Simulation summary

- In4AlP5 in Imm2: HSE06 mean electron effective mass 0.11 m_e
- Mg4O3F2 in C2/m: PBEsol+D3 mean electron effective mass 0.39 m_e